Computed values

crystal & symmetry & case & theory & remark & result \\
\hline
Si$_5$C$_3$Ge$_2$ & I-4m2 & +0.8% biaxial strain parallel to (001) & HISS & - & average volume per atom 13.9 A^3/atom \\
K$_2$HfWO$_6$ & Fm-3m & - & r2SCAN & - & crystal density 6.904 g/cm^3; average distance from each atom to its closest neighbor 2.128 angstrom; lattice parameter a 8.022 angstrom; avg. NN distance at the Hf site (6 neighbors) 2.079 angstrom \\
LuSbO$_4$ & C2/c & - & PBEsol & - & calculated E$_{gap}$ 2.04 eV \\
LaCuS$_2$ & P3m1 & [0001], [1-100] shear strain component = +2.25% & PBEsol & - & minimum optical phonon frequency ω$_{min}$ at the Γ point (imaginary modes negative) 73.21 cm-1 \\
CsBaSrO$_6$I & R3 & - & r2SCAN & - & Debye temperature from elastic constants 268.7 K \\
HPbSI & C2/m & - & r2SCAN+rVV10 & - & heat of formation -0.64 eV/atom \\
α-elemental tin & Fd-3m & uniaxially strained by -3% along [110], zero transverse strain & PBEsol & - & electronic density of states near the Fermi level (within about 0.2 eV) 0.065 states/eV per atom; strain-induced change in total energy 7.893 meV per atom; longitudinal stress in uniaxial tension (+) or compression (−) -2.232 GPa \\
ordered Mg$_{0.25}$Cd$_{0.5}$Zn$_{0.25}$S & R3m & - & PBEsol & without LO-TO splitting & highest optical phonon frequency at Γ 371 cm-1 \\